First-principles data

Crystal, Space group, Case, Functional, Remark, Result
zinc blende GaP, "F-43m, cubic", "boron atom occupying a gallium lattice site (BGa), charge q = 0, n_def = 1×10²⁰ cm⁻³", PBEsol (partly with r²SCAN force constants) + T-matrix and Boltzmann transport, the same calculation in r2SCAN missed its lab check, ⟨τph-def⁻¹⟩ at 0.5 THz 0.013 ns⁻¹; ⟨τph-def⁻¹⟩ at 1 THz 0.23 ns⁻¹; ⟨τph-def⁻¹⟩ at 1.5 THz 1.5 ns⁻¹; ⟨τph-def⁻¹⟩ at 2 THz 6.8 ns⁻¹; ⟨τph-def⁻¹⟩ at 3 THz 53 ns⁻¹
GaInZnO4, "R3m, rhombohedral", "arsenic atom occupying a gallium lattice site (AsGa), ordered structure, neutral charge state, defect concentration 1×10²⁰ cm⁻³", r²SCAN + T-matrix and Boltzmann transport, "this method missed its lab check; the real, disordered material conducts heat much less well; rough, as an atom is too loosely held to be harmonic", ⟨τph-def⁻¹⟩ at 0.5 THz 0.078 ns⁻¹; ⟨τph-def⁻¹⟩ at 1 THz 1.9 ns⁻¹; ⟨τph-def⁻¹⟩ at 1.5 THz 33 ns⁻¹; ⟨τph-def⁻¹⟩ at 2 THz 160 ns⁻¹; ⟨τph-def⁻¹⟩ at 3 THz 68 ns⁻¹; ⟨τph-def⁻¹⟩ at 4 THz 59 ns⁻¹
zinc blende Ge0.5Si0.5, -, "beryllium atom occupying a germanium lattice site (BeGe), ordered structure, -2 charge state, defect concentration 1×10²⁰ cm⁻³, electron-phonon scattering neglected", r²SCAN + T-matrix and Boltzmann transport, "this method missed its lab check on dopants that give free carriers; the real, disordered material conducts heat much less well", ⟨τph-def⁻¹⟩ at 0.5 THz 0.010 ns⁻¹; ⟨τph-def⁻¹⟩ at 1 THz 0.16 ns⁻¹; ⟨τph-def⁻¹⟩ at 1.5 THz 0.77 ns⁻¹; ⟨τph-def⁻¹⟩ at 2 THz 2.5 ns⁻¹; ⟨τph-def⁻¹⟩ at 3 THz 17 ns⁻¹; ⟨τph-def⁻¹⟩ at 4 THz 58 ns⁻¹
C, "Fd-3m, cubic", "substitutional gadolinium dopant (GdC), N_defect = 1e20 cm^-3, charge state -1, free-carrier scattering omitted", PBEsol (partly with r²SCAN force constants) + T-matrix and Boltzmann transport, "the same calculation in r2SCAN missed its lab check on dopants that give free carriers; from a small supercell, whose images affect the defect strongly", ⟨τph-def⁻¹⟩ at 4 THz 45 ns⁻¹; ⟨τph-def⁻¹⟩ at 6 THz 24 ns⁻¹; ⟨τph-def⁻¹⟩ at 8 THz 36 ns⁻¹; ⟨τph-def⁻¹⟩ at 12 THz 96 ns⁻¹; ⟨τph-def⁻¹⟩ at 16 THz 180 ns⁻¹; ⟨τph-def⁻¹⟩ at 24 THz 140 ns⁻¹
4H-SiC, "P63mc, hexagonal", "arsenic atom occupying a carbon lattice site (AsC), 4H phase, 1×10²⁰ cm⁻³ defects on C h sites, charge state +1, without free-carrier scattering", HSE06 (partly with r²SCAN force constants) + T-matrix and Boltzmann transport, the same calculation in r2SCAN missed its lab check on dopants that give free carriers; the defect's scattering is probably a little low, ⟨τph-def⁻¹⟩ at 2 THz 0.51 ns⁻¹; ⟨τph-def⁻¹⟩ at 3 THz 3.8 ns⁻¹; ⟨τph-def⁻¹⟩ at 4 THz 26 ns⁻¹; ⟨τph-def⁻¹⟩ at 6 THz 300 ns⁻¹; ⟨τph-def⁻¹⟩ at 8 THz 96 ns⁻¹; ⟨τph-def⁻¹⟩ at 12 THz 86 ns⁻¹
bromellite (BeO), -, "indium atom occupying a beryllium lattice site (InBe), N_defect = 1e20 cm^-3, charge state +1, free-carrier scattering omitted", PBEsol (partly with r²SCAN force constants) + T-matrix and Boltzmann transport, "the same calculation in r2SCAN missed its lab check on dopants that give free carriers; the defect's scattering is probably a little low; from a small supercell, whose images affect the defect strongly", ⟨τph-def⁻¹⟩ at 3 THz 200 ns⁻¹; ⟨τph-def⁻¹⟩ at 4 THz 330 ns⁻¹; ⟨τph-def⁻¹⟩ at 6 THz 65 ns⁻¹; ⟨τph-def⁻¹⟩ at 8 THz 64 ns⁻¹; ⟨τph-def⁻¹⟩ at 12 THz 98 ns⁻¹; ⟨τph-def⁻¹⟩ at 16 THz 110 ns⁻¹
monoclinic Ga2O3, -, "arsenic atom occupying a gallium lattice site (AsGa), octahedral Ga site, neutral charge state, defect concentration 1 × 10²⁰ cm⁻³", r²SCAN + T-matrix and Boltzmann transport, this method missed its lab check, ⟨τph-def⁻¹⟩ at 1.5 THz 0.87 ns⁻¹; ⟨τph-def⁻¹⟩ at 2 THz 4.3 ns⁻¹; ⟨τph-def⁻¹⟩ at 3 THz 40 ns⁻¹; ⟨τph-def⁻¹⟩ at 4 THz 58 ns⁻¹; ⟨τph-def⁻¹⟩ at 6 THz 54 ns⁻¹
zinc blende InP, "F-43m, cubic", "interstitial hydrogen (H_{i}), N_defect = 1e20 cm^-3, charge state -1, free-carrier scattering omitted", r²SCAN + T-matrix and Boltzmann transport, "this method missed its lab check on dopants that give free carriers; the defect's scattering is probably a little low; rough, as an atom is too loosely held to be harmonic", ⟨τph-def⁻¹⟩ at 0.5 THz 2.5 ns⁻¹; ⟨τph-def⁻¹⟩ at 1 THz 100 ns⁻¹; ⟨τph-def⁻¹⟩ at 1.5 THz 24 ns⁻¹; ⟨τph-def⁻¹⟩ at 2 THz 48 ns⁻¹; ⟨τph-def⁻¹⟩ at 3 THz 30 ns⁻¹
bixbyite In2O3, "Ia-3, cubic", "sulfur atom occupying an oxygen lattice site (SO), charge q = 0, n_def = 1×10²⁰ cm⁻³", r²SCAN + T-matrix and Boltzmann transport, this method missed its lab check, ⟨τph-def⁻¹⟩ at 0.5 THz 0.020 ns⁻¹; ⟨τph-def⁻¹⟩ at 1 THz 0.33 ns⁻¹; ⟨τph-def⁻¹⟩ at 1.5 THz 2.0 ns⁻¹; ⟨τph-def⁻¹⟩ at 2 THz 11 ns⁻¹; ⟨τph-def⁻¹⟩ at 3 THz 51 ns⁻¹; ⟨τph-def⁻¹⟩ at 4 THz 54 ns⁻¹
β-Si3N4, -, "arsenic atom occupying a silicon lattice site (AsSi), charge state -1, off-site As (interstitial–vacancy-like), free-carrier scattering neglected, defect concentration 1×10²⁰ cm⁻³", r²SCAN + T-matrix and Boltzmann transport, this method missed its lab check on dopants that give free carriers; the defect's scattering is probably a little low; this method makes the pure crystal's conductivity far too high, ⟨τph-def⁻¹⟩ at 2 THz 1.2 ns⁻¹; ⟨τph-def⁻¹⟩ at 3 THz 12 ns⁻¹; ⟨τph-def⁻¹⟩ at 4 THz 80 ns⁻¹; ⟨τph-def⁻¹⟩ at 6 THz 160 ns⁻¹; ⟨τph-def⁻¹⟩ at 8 THz 170 ns⁻¹; ⟨τph-def⁻¹⟩ at 12 THz 140 ns⁻¹
cassiterite (SnO2), -, "tungsten atom occupying a tin lattice site (WSn), N_defect = 1e20 cm^-3, charge state +2, free-carrier scattering omitted", r²SCAN + T-matrix and Boltzmann transport, this method missed its lab check on dopants that give free carriers; the defect's scattering is probably a little low; the change in the bonds probably reaches beyond the atoms calculated, ⟨τph-def⁻¹⟩ at 1.5 THz 1.9 ns⁻¹; ⟨τph-def⁻¹⟩ at 2 THz 27 ns⁻¹; ⟨τph-def⁻¹⟩ at 3 THz 80 ns⁻¹; ⟨τph-def⁻¹⟩ at 4 THz 72 ns⁻¹; ⟨τph-def⁻¹⟩ at 6 THz 68 ns⁻¹; ⟨τph-def⁻¹⟩ at 8 THz 130 ns⁻¹
rock salt MgO, -, "titanium atom occupying a magnesium lattice site (TiMg), N_defect = 1e20 cm^-3, charge state +2, free-carrier scattering omitted", PBEsol (partly with r²SCAN force constants) + T-matrix and Boltzmann transport, the same calculation in r2SCAN missed its lab check on dopants that give free carriers; the defect's scattering is probably a little low, ⟨τph-def⁻¹⟩ at 2 THz 0.20 ns⁻¹; ⟨τph-def⁻¹⟩ at 3 THz 1.0 ns⁻¹; ⟨τph-def⁻¹⟩ at 4 THz 4.3 ns⁻¹; ⟨τph-def⁻¹⟩ at 6 THz 110 ns⁻¹; ⟨τph-def⁻¹⟩ at 8 THz 110 ns⁻¹; ⟨τph-def⁻¹⟩ at 12 THz 170 ns⁻¹
wurtzite AlN, -, "molybdenum atom occupying an aluminum lattice site (MoAl), N_defect = 1e20 cm^-3, charge state +3, free-carrier scattering omitted", PBEsol (partly with r²SCAN force constants) + T-matrix and Boltzmann transport, "the same calculation in r2SCAN missed its lab check on dopants that give free carriers; the defect's scattering is probably a little low; from a small supercell, whose images affect the defect strongly", ⟨τph-def⁻¹⟩ at 2 THz 1.9 ns⁻¹; ⟨τph-def⁻¹⟩ at 3 THz 15 ns⁻¹; ⟨τph-def⁻¹⟩ at 4 THz 110 ns⁻¹; ⟨τph-def⁻¹⟩ at 6 THz 170 ns⁻¹; ⟨τph-def⁻¹⟩ at 8 THz 160 ns⁻¹; ⟨τph-def⁻¹⟩ at 12 THz 200 ns⁻¹
α-Al2O3, R-3c, "P on O's site, charge -1, no free-carrier scattering, 1e20 defects/cm³", HSE06 (partly with r²SCAN force constants) + T-matrix and Boltzmann transport, the same calculation in r2SCAN missed its lab check on dopants that give free carriers; the defect's scattering is probably a little low, ⟨τph-def⁻¹⟩ at 2 THz 1.5 ns⁻¹; ⟨τph-def⁻¹⟩ at 3 THz 9.2 ns⁻¹; ⟨τph-def⁻¹⟩ at 4 THz 46 ns⁻¹; ⟨τph-def⁻¹⟩ at 6 THz 270 ns⁻¹; ⟨τph-def⁻¹⟩ at 8 THz 220 ns⁻¹; ⟨τph-def⁻¹⟩ at 12 THz 230 ns⁻¹
α-GaN, -, "manganese atom occupying a gallium lattice site (MnGa), charge q = 0, 2S = 4, n_def = 1×10²⁰ cm⁻³", HSE06 (partly with r²SCAN force constants) + T-matrix and Boltzmann transport, "the same calculation in r2SCAN missed its lab check; leaves out scattering by the defect's spin or reorientation; from a small supercell, whose images affect the defect strongly", ⟨τph-def⁻¹⟩ at 1 THz 0.71 ns⁻¹; ⟨τph-def⁻¹⟩ at 1.5 THz 4.2 ns⁻¹; ⟨τph-def⁻¹⟩ at 2 THz 17 ns⁻¹; ⟨τph-def⁻¹⟩ at 3 THz 79 ns⁻¹; ⟨τph-def⁻¹⟩ at 4 THz 75 ns⁻¹; ⟨τph-def⁻¹⟩ at 6 THz 32 ns⁻¹
zinc-blende GaAs, F-43m, "Mo on Ga's site, charge +1, 2 unpaired electrons, no free-carrier scattering, 1e20 defects/cm³", PBEsol (partly with r²SCAN force constants) + T-matrix and Boltzmann transport, "the same calculation in r2SCAN missed its lab check on dopants that give free carriers; the defect's scattering is probably a little low; leaves out scattering by the defect's spin or reorientation; from a small supercell, whose images affect the defect strongly", ⟨τph-def⁻¹⟩ at 0.5 THz 0.034 ns⁻¹; ⟨τph-def⁻¹⟩ at 1 THz 0.80 ns⁻¹; ⟨τph-def⁻¹⟩ at 1.5 THz 8.2 ns⁻¹; ⟨τph-def⁻¹⟩ at 2 THz 38 ns⁻¹; ⟨τph-def⁻¹⟩ at 3 THz 42 ns⁻¹; ⟨τph-def⁻¹⟩ at 4 THz 13 ns⁻¹
GaSb-I, -, "indium atom occupying a gallium lattice site (InGa), charge q = 0, n_def = 1×10²⁰ cm⁻³", PBEsol (partly with r²SCAN force constants) + T-matrix and Boltzmann transport, the same calculation in r2SCAN missed its lab check; the host's gap nearly or wholly closes in this functional, ⟨τph-def⁻¹⟩ at 0.5 THz 0.021 ns⁻¹; ⟨τph-def⁻¹⟩ at 1 THz 1.4 ns⁻¹; ⟨τph-def⁻¹⟩ at 1.5 THz 32 ns⁻¹; ⟨τph-def⁻¹⟩ at 2 THz 16 ns⁻¹; ⟨τph-def⁻¹⟩ at 3 THz 0.86 ns⁻¹
diamond-cubic Ge, -, "substitutional tin dopant (SnGe), charge q = 0, n_def = 1×10²⁰ cm⁻³", r²SCAN + T-matrix and Boltzmann transport, this method missed its lab check, ⟨τph-def⁻¹⟩ at 0.5 THz 0.0065 ns⁻¹; ⟨τph-def⁻¹⟩ at 1 THz 0.14 ns⁻¹; ⟨τph-def⁻¹⟩ at 1.5 THz 1.8 ns⁻¹; ⟨τph-def⁻¹⟩ at 2 THz 37 ns⁻¹; ⟨τph-def⁻¹⟩ at 3 THz 21 ns⁻¹; ⟨τph-def⁻¹⟩ at 4 THz 4.2 ns⁻¹
BN, F-43m, "As on B's site, charge +1, 1 unpaired electron, no free-carrier scattering, 1e20 defects/cm³", r²SCAN + T-matrix and Boltzmann transport, this method missed its lab check on dopants that give free carriers; the defect's scattering is probably a little low; leaves out scattering by the defect's spin or reorientation, ⟨τph-def⁻¹⟩ at 3 THz 0.95 ns⁻¹; ⟨τph-def⁻¹⟩ at 4 THz 3.9 ns⁻¹; ⟨τph-def⁻¹⟩ at 6 THz 61 ns⁻¹; ⟨τph-def⁻¹⟩ at 8 THz 610 ns⁻¹; ⟨τph-def⁻¹⟩ at 12 THz 120 ns⁻¹; ⟨τph-def⁻¹⟩ at 16 THz 130 ns⁻¹
w-InN, -, "interstitial hydrogen (H_{i}), N_defect = 1e20 cm^-3, charge state +1, free-carrier scattering omitted", PBEsol (partly with r²SCAN force constants) + T-matrix and Boltzmann transport, "the same calculation in r2SCAN missed its lab check on dopants that give free carriers; the defect's scattering is probably a little low; from a small supercell, whose images affect the defect strongly; the host's gap nearly or wholly closes in this functional; rough, as an atom is too loosely held to be harmonic", ⟨τph-def⁻¹⟩ at 0.5 THz 0.018 ns⁻¹; ⟨τph-def⁻¹⟩ at 1 THz 0.36 ns⁻¹; ⟨τph-def⁻¹⟩ at 1.5 THz 3.2 ns⁻¹; ⟨τph-def⁻¹⟩ at 2 THz 32 ns⁻¹; ⟨τph-def⁻¹⟩ at 3 THz 42 ns⁻¹; ⟨τph-def⁻¹⟩ at 4 THz 29 ns⁻¹
diamond cubic Si, Fd-3m, "Se on Si's site, charge +1, 1 unpaired electron, no free-carrier scattering, 1e20 defects/cm³", r²SCAN + T-matrix and Boltzmann transport, this method missed its lab check on dopants that give free carriers; leaves out scattering by the defect's spin or reorientation, ⟨τph-def⁻¹⟩ at 1 THz 0.33 ns⁻¹; ⟨τph-def⁻¹⟩ at 1.5 THz 2.0 ns⁻¹; ⟨τph-def⁻¹⟩ at 2 THz 9.0 ns⁻¹; ⟨τph-def⁻¹⟩ at 3 THz 250 ns⁻¹; ⟨τph-def⁻¹⟩ at 4 THz 160 ns⁻¹; ⟨τph-def⁻¹⟩ at 6 THz 150 ns⁻¹